Calculations on Cd-substituted m-phase ZrO₂ (P21/c) with a Cd cation fraction of 6.25% and a compensating O-vacancy fraction of 3.12% (fully relaxed, single Zr₃₀Cd₂O₆₂ SQS) with r2SCAN+rVV10 yield a mean Cd charge state from Bader partitioning, positive for electron loss of 1.33 e, a mean Zr charge state from Bader partitioning, positive for electron loss of 2.68 e and a mean O charge state from Bader partitioning, positive for electron loss of -1.34 e.